First-principles data

When the second transition state in the aqueous cleavage of the Si-O bond of SiF3-OB(OH)2 (a cluster model of borosilicate glass) by HF with H3O⁺ (3 further explicit waters, etchant at 1 mol/L, its parts already together, associative path; at this point: Si-O forms and H transfer) is calculated with ωB97M-V/SMD//B3LYP-D4 (remark: a structure keeps a stray imaginary mode), the bond order (Wiberg) of the Si–O linkage to the departing fragment is 0.44, the IAO charge on the central Si atom is 2.08 e, the partial charge on the leaving oxygen from intrinsic atomic orbital analysis is -0.74 e and the Wiberg bond index of the forming Si–O bond is 0.03.